When Mn1 Nb2 Si2 (C2/m) is calculated with DFT (r2SCAN), the electron occupation of the 4d subshell per niobium atom is 4.4, the occupied Nb 4d band center relative to the Fermi level is -2.72 eV, the electron occupation of the 3d subshell per manganese atom is 5.9, the occupied Mn 3d band center relative to the Fermi level is -2.47 eV, the electron occupation of the 3p subshell per silicon atom is 2.9 and the occupied Si 3p band center relative to the Fermi level is -4.18 eV. We ran r2SCAN+rVV10 on LiBaBiSe3 (P21/m) and found that its occupied Se 4p band center relative to the valence band maximum is -1.53 eV. We ran DFT (r2SCAN) on Sb1 Zn1 Zr4 (P4/mcc) and found that its lightness in the CIE L*a*b* color space is 78, its CIELAB a* is -2, its CIELAB b* is 7 and its colour coordinate C* (CIELAB) is 7. When Ag4 S4 Te1 (I4/m) is calculated with DFT (r2SCAN), the main component V_zz of the EFG tensor at Ag is 10.9 ×10²¹ V/m², the EFG asymmetry (Ag) is 0.69, the main component V_zz of the EFG tensor at Te is -71.0 ×10²¹ V/m², the EFG asymmetry (Te) is 0.00, the main component V_zz of the EFG tensor at S is 5.59 ×10²¹ V/m² and the EFG asymmetry (S) is 0.78.